Calculated properties

Formula & Space group & Case & experiment & Method & Result \\
\hline
cubic Nb12Mn3Sn & Fm-3 & (201) face & - & DFT (r2SCAN) & WF 4.07 eV \\
CsClO4 & P4/nmm & - & CsClO4 (Pnma): density = 3.33 g/cm³ (277 K) & DFT (r2SCAN) & density ρ 3.48 g/cc; E_hull (compound itself excluded from the hull) 41 meV atom⁻¹; cohesion energy 2.95 eV per atom \\